Computed values

Compound	Space group	Method	E_f [eV per atom]
orthorhombic NbRu7	Cmm2	PET-OMat-S (machine-learned potential)	-0.1